| formula | symmetry | system | theory | remark | result |
|---|---|---|---|---|---|
| AlBiTiScO₆ | R3 | - | optB86b-vdW+U | - | density of states within about 0.4 eV of the Fermi energy 0.157 states/eV per atom; electron spin polarization in an energy window around EF 27.71 %; maximum spin magnetic moment on a single atom 0.475 μ_B |
| PbSi₃C₃Sn | Pm | - | r2SCAN | - | density of states within about 0.4 eV of the Fermi energy 0.223 states/eV per atom |
| alpha-SnO | P4/nmm | neutral O vacancy, 32-atom cell | PBE+D3(BJ) | - | density of states within about 0.4 eV of the Fermi energy 0.057 states/eV per atom |
| W₂NbCN₂ | P6̄m2 | neutral missing N atom (v_{N}), cell size N_atoms = 24 | r2SCAN | - | density of states within about 0.4 eV of the Fermi energy 0.312 states/eV per atom |
| Fe₂CaPAs | I4mm | - | LDA | - | density of states within about 0.4 eV of the Fermi energy 0.552 states/eV per atom |
| ReHf₂S₃Se₃ | - | 2D form | PBEsol | doubtful | density of states within about 0.4 eV of the Fermi energy 0.555 states/eV per atom |
| half-Heusler MnNiSb | F4̄3m | Cu substitutional on Ni (Cu_{Ni}), doped with 25% copper | AM05 | - | density of states within about 0.4 eV of the Fermi energy 0.325 states/eV per atom; net μ_spin per cell 16.96 μ_B; maximum spin magnetic moment on a single atom 3.748 μ_B |
| Hf₂CrCN₂ | P3m1 | Pb substitutional on Hf (Pb_{Hf}) (next to 3 C and 3 N), doped with 25% lead | AM05 | - | density of states within about 0.4 eV of the Fermi energy 0.312 states/eV per atom; electron spin polarization in an energy window around EF 24.77 %; net μ_spin per cell 4.508 μ_B; maximum spin magnetic moment on a single atom 2.257 μ_B |
| Ag6SnSb | Pmm2 | - | PBE | - | density of states within about 0.4 eV of the Fermi energy 0.273 states/eV per atom |
| ordered W₀.₅Mo₀.₅Al₅ | P312 | neutral missing Al atom (v_{Al}) (site 2 of 5), cell size N_atoms = 36 | PBEsol | - | density of states within about 0.4 eV of the Fermi energy 0.290 states/eV per atom |
| Au₃W | Fm3̄m | - | PBE | doubtful | density of states within about 0.4 eV of the Fermi energy 0.888 states/eV per atom |
| CoFe₇ | Im3̄m | - | PBE | - | density of states within about 0.4 eV of the Fermi energy 0.780 states/eV per atom; electron spin polarization in an energy window around EF 12.51 %; maximum spin magnetic moment on a single atom 2.443 μ_B |
| AlYSi | Cmcm | neutral missing Si atom (v_{Si}), cell size N_atoms = 36 | LDA | - | density of states within about 0.4 eV of the Fermi energy 0.337 states/eV per atom |
| Ti₂Zr₂HfN₅ | R3m | - | r2SCAN+rVV10 | - | density of states within about 0.4 eV of the Fermi energy 0.355 states/eV per atom |
| ordered MnSe₀.₅Te₀.₅ | P6̄m2 | - | PBEsol | doubtful: the average over energy may be far from the value at the Fermi level itself, and can even change the other way | density of states within about 0.4 eV of the Fermi energy 0.357 states/eV per atom |
| Bi₃Ga₂In | P3m1 | - | PBE | - | density of states within about 0.4 eV of the Fermi energy 0.161 states/eV per atom |